First-principles data

Compound, Symmetry, Functional, Result
Pd2SnTe, P21/c, DFT (r2SCAN), volume 21 Å³ per atom
BiAlO4, Cmmm, DFT (r2SCAN), bulk over shear modulus 1.92; longitudinal sound speed 6.66 km/s; transverse sound speed 3.69 km/s; mean sound speed 4.11 km/s; Debye temperature 548 K; minimum lattice thermal conductivity 1.6 W/(m K)